trigonal W2Si [P-31m] by DFT (r2SCAN) => cell volume per atom 17.7 A^3/atom
orthorhombic Mg5Ca3C16 [Fmmm] by DFT (r2SCAN) => cell volume per atom 14.5 A^3/atom